monoclinic hafnium dioxide in P21/c, complex formed by a substitutional S impurity at the O site and a substitutional W impurity at the Hf site, charge 0, spin 1, on the O site with 3 Hf at a mean 2.08 Å, about C1 symmetry, nucleus: Hf with 7 O at 2.04 to 2.25 Å, 3.34 Å from the atom with the most spin by PBEsol on HSE06 geometries → net spin within the atom's Voronoi cell 0.011 electrons